r2SCAN molecular dynamics predicts that the recoil ejection of HF from the surface of β-phase Si₃N₄(0001) carrying 6.0 NH₂ and 6.0 NH per nm², subsequently modified by 1.3 added HF per nm² (kick along the outward normal to the group HF as a whole, which has no covalent bonds to the surface and whose F lies 0.94 Å below the highest atom, 1.50 nm² cell at 0 K, one trajectory after a recoil of 1.511 eV) (remark: may be off, as the trajectory didn't conserve energy well) has a surface-normal KE of HF at 139.16 fs of 0.36 eV and a surface-normal KE of HF at 165.68 fs of 0.33 eV.